With DFT-r2SCAN, we obtain for the titanium telluride Ti3Te2 in I4/mmm, tetragonal a largest local moment of 0.97 μB, a net magnetization of 0.00 T, an absolute value of the spin polarization at E_F of 0.00 % and a min(E_non-FM) − E_FM of -53 meV per magnetic atom.
Calculations on the Zr-Ti-Bi compound ZrTi2Bi in P42/mmc, tetragonal with DFT-r2SCAN yield a largest local moment of 0.91 μB, a net magnetization of 0.00 T, an absolute value of the spin polarization at E_F of 0.00 % and a min(E_non-FM) − E_FM of -10 meV per magnetic atom.
Calculations on the manganese tin oxide Mn2Sn3O8 in P63mc, hexagonal with DFT-r2SCAN yield a largest local moment of 4.15 μB, a net magnetization of 0.00 T and a min(E_non-FM) − E_FM of -17 meV per magnetic atom.
With r²SCAN+U, we obtain for the magnesium iron oxide Mg2FeO4 in Cmmm, orthorhombic a largest local moment of 1.95 μB, a net magnetization of 0.00 T and a min(E_non-FM) − E_FM of -15 meV per magnetic atom.